DFT results

clean Mo(110), reaction Mo(NMe2)4 → C8H23MoN4* + H* (by C-H scission; Mo(NMe2)4 = tetrakis(dimethylamido)molybdenum), 1.12 nm² cell; optB88-vdW//r2SCAN+rVV10 (remark: r2SCAN+rVV10 missed its lab check on barriers; other bonds change too); energy of the transition state with respect to the separated reactants: -3.42 eV
hydroxylated α-cristobalite SiO2(101) with 4.9 single silanols per nm², reaction La-O-H* + Hf(NMe2)4 → La-O-Hf(NMe2)3* + HNMe2 (next cycle's ligand exchange; following O-H* + LaCp3 → O-La(C5H5)2* + CpH and then O-La(C5H5)2* + H2O → O-La(C5H5)(OH)* + CpH and then O-La(C5H5)(OH)* + H2O → O-La(OH)2* + CpH; the grafted La is bonded to two O and two OH of the surface), 1.63 nm² cell; transition-state theory on HSE06-D3(BJ)//r2SCAN+rVV10 (remark: r2SCAN+rVV10 missed its lab check on barriers; a barrierless path may exist; a lower path may exist; other bonds change too); log10(k/s⁻¹) from the adsorbed state at 100 °C: 2.9; log10(k/s⁻¹) from the adsorbed state at 200 °C: 4.9; log10(k/s⁻¹) from the adsorbed state at 300 °C: 6.3; log10(k/s⁻¹) from the adsorbed state at 400 °C: 7.2
multilayer WS2 (layers: 5, stacking: AbA BcB AbA BaB AbA), sites lettered from the bottom, anions in capitals; LDA (remark: not checked against measurements; the LDA lacks long-range dispersion); interlayer binding energy per van der Waals gap: 12.38 meV/Å²
epitaxial Ag strained to the in-plane lattice of Au(110); rev-vdW-DF2 (remark: the same calculation in r2SCAN+rVV10 missed its lab check on wetting); ΔE per atom for adding monolayer 1 from unstrained bulk metal (< 0 for wetting): -0.13 eV; formation energy per atom of monolayer 2 relative to the unstrained bulk metal: 0.03 eV; formation energy per atom of monolayer 3 relative to the unstrained bulk metal: -0.04 eV; first-monolayer wetting energy per unit area relative to the bulk metal (negative = wetting): -0.18 J m⁻²; average energy per atom to desorb the whole first monolayer as free atoms: 2.90 eV; E_buried − E_overlayer per film atom, for the first monolayer under the top substrate layer: -0.01 eV
amorphous AlOF, reaction Al(HCOO)3* → Al vacancy + Al(HCOO)3(g) at a top Al atom (originally bonded to 4 F and 2 O), in a rebuilt form of the surface, 1.39 nm² cell; RPBE//r2SCAN+rVV10 (remark: not checked against measurements; a state may be metastable; one site of one small amorphous model); etch product desorption energy: 1.85 eV
low-density amorphous InGaZnO4 (5.53 g/cm³), In atom (bonded to 6 O at 2.14 to 2.29 Å), defect-free, quenched sample 6; LAK on r2SCAN geometries (remark: such values missed their lab check, which had only other elements; a learned potential made the glass); ¹¹⁵In NMR quadrupolar coupling parameter C_Q: 164 MHz
gas-phase reaction Al(N(CH3)2)3 → Al(N(CH3)2)2 + N(CH3)2; a collision-limit estimate on r2SCAN-D4//PBE0-D3(BJ) with Lindemann falloff (remark: not checked against measurements); upper-limit log10 k (k in s⁻¹) at 300 °C with 100 Pa of N2 as bath gas: -11.6
interstitial O in amorphous Ga-Zn oxide (Ga:Zn = 1:1), at a site where it rests at charge 0 as a peroxide ion, with O bonded to Zn at 1.96 Å, Zn at 1.98 Å, and O bonded to Ga at 1.91 Å, Zn at 2.17 Å; r2SCAN (remark: a learned potential made the glass; not checked against measurements, and a related check on crystals missed; one site in one model); (0/2-) charge transition level above the VBM: 0.83 eV
MoO2Cl2 adsorbed on W(110), with half a layer of O in threefold hollows (2×1), coverage 0.88 per nm², intact; r2SCAN+rVV10 (remark: partly dissociated, with a bond stretched by over 18%; at best metastable, as a reacted form is lower in r2SCAN+rVV10); Bader charge on the adsorbate (net, positive for electron loss): -0.94 e; adsorbate-induced work function change: 0.45 eV
H/Si(001)-(2×1) (fully covered apart from the reacting sites), band of the bend of GeH bonded to Cl and two Si (the lower in wavenumber of 2 such; one mode per cell) at the reacting site before the step Cl* + H* → HCl(g) (with one atom from each of two neighbouring top atoms that aren't dimerised (GeH-Cl and GeH-H); each site atom also has an outer H), 2.4 nm² cell; PBEsol; harmonic vibrational frequency: 566 cm^-1
reaction Si3H8* + F* → SiH3SiH2SiH2* + HF* on Si-terminated Mo3Si(110); harmonic transition-state theory on RPBE//rev-vdW-DF2 (remark: an adsorbate has partly split); log10(k_rev/s⁻¹) at 300 °C, per site at unit coverages: 5.9
surface decomposition of NH3* to NH2* + H* on the Al termination of θ-CuAl2(001); rev-vdW-DF2 (remark: this method missed its lab check); activation barrier relative to the adsorbed reactant: 0.89 eV; ETS − E(gas-phase reactant): -0.03 eV
1st intermediate of aq. Si-O cleavage by HF (Si(OH)3-OSiH3, cluster model for SiO2), 3 further explicit waters, etchant at 1 mol/L, associative path; at this point: adduct; ωB97M-V/SMD//B3LYP-D4; WBI(Si–O_leaving): 0.67; intrinsic atomic orbital partial charge on the central silicon atom: 1.91 e; q_IAO(leaving O): -1.03 e; Wiberg bond order of the new Si–F bond: 0.47
freestanding (-111)-oriented monoclinic Hf0.5Zr0.5O2 (P21/c) thin film with a thickness of 8 cation layers, Hf and Zr in alternate planes, in-plane lattice relaxed, with areas as cut, bare; one-shot HSE06 on r2SCAN+rVV10 orbitals and geometries (remark: this method missed its lab check; the k-mesh can miss a band edge); bulk-referenced IP of the surface with the higher vacuum energy: 7.97 eV; IE from the bulk valence band edge (lower-E_vac face): 7.92 eV
amorphous InGaZnO_x (In/Ga/Zn molar ratio 5/1/6), In atom (bonded to 4 O and 1 H; to 5 O without the defect; 2.15 Å from the defect) at an O vacancy holding one H (charge +1; as H on metal; the missing O was bonded to 2 In and 2 Zn; nearest metals Zn at 1.9 Å, In at 2.0 Å, In at 2.2 Å, Zn at 2.4 Å and Zn at 3.0 Å); HSE06 on r2SCAN geometries (remark: such values missed their lab check, which had only other elements; a learned potential made the glass); ¹¹⁵In NMR quadrupolar coupling parameter C_Q: 336 MHz
2H-MoSe2, Ta interstitial defect (Ta(i)); DD-RSH-CAM (remark: a lower state may be missing; spin-orbit coupling matters here, and is left out; less sure for a partly filled d or f shell; a charge may not be stable; this method missed its lab check); (3+/2+) charge transition level above the VBM: 0.14 eV; (3+/2+) charge transition level below the CBM: 1.24 eV
fcc Pb, averaged over orientations, single crystal with fully diffuse surfaces; r2SCAN + a Boltzmann size-effect model (remark: not checked against measurements; the phonons aren't converged; the lattice has imaginary phonons at 295 K in one or more functionals); resistivity of a 5 nm wide square wire at 295 K: 34.0 uOhm cm; resistivity of a 10 nm wide square wire at 295 K: 25.7 uOhm cm; resistivity of a 20 nm wide square wire at 295 K: 21.6 uOhm cm; resistivity of a 50 nm wide square wire at 295 K: 19.3 uOhm cm
(0001) facet of LaF3, reaction La* + 3 F* + 2 PMe3(g) → La vacancy + LaF3(PMe3)2(g) at a top La atom (originally bonded to 9 F), 1.33 nm² cell; rev-vdW-DF2//r2SCAN+rVV10 (remark: not checked against measurements); energy of the overall reaction per atom removed: 3.87 eV
amorphous InGaZnO_x (In/Ga/Zn molar ratio 2/2/1), O atom (bonded to 1 In and 2 Ga at 1.81 to 2.23 Å), defect-free, quenched sample 8; r2SCAN (remark: such values missed their lab check; a learned potential made the glass); ¹⁷O quadrupolar coupling constant C_Q: -4.96 MHz; quadrupolar asymmetry: 0.86
clean Ru(0001), reaction Ru(tmm)(CO)3 → Ru(tmm)(CO)2* + CO* (Ru(tmm)(CO)3 = tricarbonyl(trimethylenemethane)ruthenium) at a full inhibitor layer of butylamine (bound by BuNH2 → C4H10N* + ½ H2; 2.5 per nm²), less one molecule per cell,, 1.57 nm² cell, gas at 10 Pa; transition-state theory on r2SCAN+rVV10 (remark: not checked against measurements; with estimated vibrations); Arrhenius activation energy for reaction from the adsorbed state (250 °C): 0.16 eV; log10 of the pre-exponential factor for the reaction from the adsorbed state in s⁻¹ at 250 °C: 13.1; log10[k(250 °C)/s⁻¹] for the adsorbed precursor state reacting: 11.5; log10 of the rate constant of the reverse reaction in s⁻¹ at 250 °C: 10.3; log10 of the site-normalized forward reaction rate in s⁻¹ at 250 °C, treating the reaction as irreversible: 4.2
AlN(0001) with every outermost Al atom capped, 75% by NH2 and 25% by NH3, reaction NH2* + butanal → N=C4H8* + H2O, 1.00 nm² cell, gas at 10 Pa; transition-state theory on ωB97M-V//r2SCAN+rVV10 (remark: r2SCAN+rVV10 missed its lab check on sticking probabilities; a higher saddle may lie on the way; a lower path may exist; a lower, reacted state exists; other bonds change too; the polar slab has an unscreened field; with estimated vibrations); Arrhenius activation energy for reaction from the adsorbed state (250 °C): 2.18 eV; log10[k(250 °C)/s⁻¹] for the adsorbed precursor state reacting: -10.3; log10 of the rate constant of the reverse reaction in s⁻¹ at 250 °C: -4.4; log10 of the reactive sticking coefficient at 250 °C: -22.5
hydroxylated (-111) face of monoclinic-phase ZrO2 bearing 4.5 bridging OH groups per square nanometer, C atom (bonded to 3 H and Si; one of 6 alike) of intact adsorbed SiMe3(NHSiMe3), coverage 0.75 per nm²; r2SCAN on r2SCAN+rVV10 geometries (remark: a bond of the surface opens); net Bader charge of the carbon atom in the ground state: -0.74 e; QTAIM charge of C in the presence of the core hole, including the hole's charge: -1.41 e; adsorbate's uptake of Bader electrons in response to core ionisation (overstates the charge transfer): 0.10; spread of the C 1s initial-state shifts across like atoms (highest minus lowest): 0.26 eV
Er-doped rocksalt GaN with 16.7% of the cation sites substituted, stress-free, one quasi-random Ga40Er8N48 cell; LDA (remark: the same calculation in r2SCAN+rVV10 missed its lab check); energy above the wurtzite phase: 610.0 meV per formula unit
MnCl4²⁻ ion in water solution, tetrahedral, sextet; B3LYP-D4/C-PCM with no outer waters; zero-point energy: 8.7 kJ mol⁻¹; harmonic vibrational wavenumber of the in-phase Mn–ligand stretch: 237 cm^-1; CN_Mn: 4